compound & symmetry & theory & density of states within about 0.2 eV of the Fermi level [states/eV per atom] \\
\hline
Nb5Mn3 & P4/mmm & PBEsol & 0.539 \\